rhombohedral BiLaBa₂O₆ (R3̄, #148) was studied in MACE-MPA-0 (machine-learned potential) (remark: doubtful: the cell is unstable against strain in DFT), where its K0 equals 104 GPa. rhombohedral Zn₃FeNb₂ (R3̄m, #166) was studied in GGA-PBEsol, where its K0 equals 163 GPa. Within HSE, HfRh2Cu (P4/mmm) is found to have a K0 of 203 GPa. Within GGA-PBEsol, monoclinic In₃AlBa₂Se₄Te₄ (Pm, #6) is found to have a K0 of 24 GPa. orthorhombic HfSn₂SiO₈ (Cmmm, #65) was studied in PET-OMAD-S (machine-learned potential), where its K0 equals 214 GPa. Within PET-OMAD-S (machine-learned potential), orthorhombic TiTaN₂ (Pmc2₁, #26) is found to have a K0 of 219 GPa. Within SevenNet-0 (machine-learned potential), rhombohedral TaLaCa₂O₆ (R3̄, #148) is found to have a K0 of 117 GPa. Within PET-OMat-S (machine-learned potential), rhombohedral ordered ZrW₀.₅Mo₁.₅ (R3̄m, #166) is found to have a K0 of 187 GPa.